Computed values

Formula	Space group	System	Theory	Result
rhombohedral Ga2MgO4	R3m, #160	-	PBE0@PBE	calculated band gap 5.03 eV
Ga8P3As3Sb2	Pm	+5.4% shear strain between [001] and [010]	r2SCAN	mean distance to the nearest neighbour 2.419 Å; shortest distance from Sb to its first shell of neighbours 2.555 Å; longest distance from Sb to its first shell of neighbours 2.623 Å